Computed values

crystal & symmetry & functional & remark & result \\
\hline
monoclinic TlAlCl$_2$F$_4$ & C2/m, no. 12 & DFT (PBEsol) & doubtful & hole effective mass (harmonic mean over directions) 1.229 m0 \\
monoclinic BaSr$_3$Mg$_2$Sb$_3$As & Cm, no. 8 & r2SCAN meta-GGA & - & hole effective mass (harmonic mean over directions) 0.516 m0; max. Γ phonon freq. (computed cell) 245.6 cm-1; energy of mixing ΔE$_{mix}$ (reference states: BaSr$_3$Mg$_2$Sb$_4$ and BaSr$_3$Mg$_2$As$_4$, both in space group Cm) 5.876 meV/atom \\
rhombohedral Al$_5$PAs$_2$Sb$_2$ & R3m, no. 160 & r2SCAN meta-GGA & - & hole effective mass (harmonic mean over directions) 0.259 m0 \\
rhombohedral CdAlSbSe & R3m, no. 160 & r2SCAN meta-GGA & - & hole effective mass (harmonic mean over directions) 0.212 m0 \\
tetragonal AgLiHgSiS$_4$ & I$\bar{4}$, no. 82 & mTASK & - & hole effective mass (harmonic mean over directions) 1.363 m0 \\
monoclinic Ga$_2$BAlN$_3$As & Pm, no. 6 & HSE06 hybrid DFT & - & hole effective mass (harmonic mean over directions) 0.346 m0; modulus of rigidity (Hill average) 107.7 GPa; VRH Young's modulus 268.1 GPa; max. Γ phonon freq. (computed cell) 888.9 cm-1; ν$_{VRH}$ 0.244; polycrystalline P-wave velocity 7.853 km/s \\
tetragonal ordered InP$_{0.4}$As$_{0.6}$ & I$\bar{4}$m2, no. 119 & MGGAC & - & hole effective mass (harmonic mean over directions) 0.189 m0 \\
rhombohedral MgBe$_2$Zn$_2$Te$_5$ (magnesium beryllium zinc telluride) & R3m, no. 160 & TASK & - & hole effective mass (harmonic mean over directions) 0.353 m0 \\
Ba2AuP & Fm-3m & DFT-LDA & - & hole effective mass (harmonic mean over directions) 0.193 m0; modulus of rigidity (Hill average) 26.70 GPa; VRH Young's modulus 67.75 GPa; C$_{11}$ 89.27 GPa; C$_{12}$ 28.57 GPa \\
rhombohedral aluminum monoxycarbide & R$\bar{3}$m, no. 166 & vdW-DF & - & hole effective mass (harmonic mean over directions) 0.659 m0; modulus of rigidity (Hill average) 117.3 GPa; VRH Young's modulus 286.4 GPa; C$_{11}$ 347.1 GPa; C$_{12}$ 110.2 GPa \\
Ca2Zn2OSe2F2 & I4/mmm & DFT-LDA & doubtful & hole effective mass (harmonic mean over directions) 1.028 m0 \\
CdZn3SeTeS2 & No. 25 & HLE16 & doubtful & hole effective mass (harmonic mean over directions) 0.508 m0 \\
monoclinic Ba$_6$SSe$_3$Te$_2$ & C2/m, no. 12 & EV93 & - & hole effective mass (harmonic mean over directions) 0.572 m0 \\
orthorhombic Ra$_2$SrS$_3$ (radium strontium sulfide) & Immm, no. 71 & DFT (PBEsol) & doubtful & hole effective mass (harmonic mean over directions) 0.678 m0 \\
monoclinic Sn$_2$PtS$_6$ (tin platinum sulfide) & C2/m, no. 12 & rev-vdW-DF2 & - & hole effective mass (harmonic mean over directions) 0.425 m0 \\
trigonal Ba$_3$Se$_2$Te & P$\bar{3}$m1, no. 164 & DFT (PBEsol) & - & hole effective mass (harmonic mean over directions) 0.482 m0; modulus of rigidity (Hill average) 20.93 GPa; VRH Young's modulus 52.89 GPa; C$_{11}$ 63.37 GPa; C$_{12}$ 20.26 GPa \\